Simulation summary

monoclinic TiTaMoSi6 (P2, No. 3) by DFT (LDA) -> ΔEf -0.6 eV per atom
rhombohedral TaCuAl10 (R-3, No. 148) by PET-OMat-S (machine-learned potential) -> ΔEf -0.1 eV per atom